First-principles data

Compound & Case & Functional & Remark & Result \\
\hline
gaseous Al(CF3)3 & name: tris(trifluoromethyl)aluminium & binary-encounter-Bethe (BEB) theory on Hartree-Fock orbitals with an ωB97M-V threshold & not checked against measurements & electron collisional ionisation rate coefficient in a Maxwellian plasma with kT_e = 2 eV 5e-17 m³/s; electron collisional ionisation rate coefficient in a Maxwellian plasma with kT_e = 3 eV 6e-16 m³/s; electron collisional ionisation rate coefficient in a Maxwellian plasma with kT_e = 5 eV 6.2e-15 m³/s; electron collisional ionisation rate coefficient in a Maxwellian plasma with kT_e = 10 eV 5.2e-14 m³/s \\
amorphous InGaZnO_x (In/Ga/Zn molar ratio 1/3/6) & O atom (bonded to 2 Ga and 2 Zn; 2.62 Å from the defect) at an O vacancy (charge +2; the missing O was bonded to 1 Ga and 3 Zn; nearest metals Zn at 2.1 Å, Zn at 2.4 Å, Ga at 2.5 Å, Ga at 2.9 Å and Zn at 3.2 Å) & LAK on r2SCAN geometries & such values missed their lab check; a learned potential made the glass; the structure isn't a minimum in HSE06; includes a lasting rearrangement of the glass & ¹⁷O QCC (C_Q) 3.30 MHz \\